| Crystal | Space group | Case | Functional | Total spin moment per cell [Bohr magnetons] | Maximum local spin moment [Bohr magnetons] |
|---|---|---|---|---|---|
| monoclinic Mg₃S₂Se | Cc | neutral magnesium vacancy (site 2 of 3), periodic cell with 72 atoms | r2SCAN+D3(BJ) | 2 | 0.508 |
| kyanite (Al₂SiO₅) | - | manganese at the aluminum position (site 4 of 4), substitution level 1/8 | N12 | 4 | 3.547 |